Within DFT (r2SCAN), a slab model of the (112̄0) surface of LaTaSi₃ (thickness t ≈ 9 Å (ordered-cell indices), Ga substitution at the outermost Si sites) is found to have a workfunction of 4.34 eV.
CrRh (space group #65) was studied in vdW-DF-C09 (remark: doubtful: it includes the strain energy of another functional's geometry), where its ΔH_f equals -0.05 eV atom⁻¹.
Within HSE06+D3(BJ), a two-dimensional crystal of RhNi₃Se₈ (space group #164) (1-layer) is found to have an electronic density of states near the Fermi level (within about 0.2 eV) of 0.225 states/eV per atom.
Te substituting for S in AgPS (space group Pnma) (1 in 8) was studied in hybrid DFT (HSE06), where its calculated largest spacing between adjacent energy levels near the Fermi level equals 0.559 eV and its calculated highest occupied to lowest unoccupied eigenvalue gap equals 0.559 eV.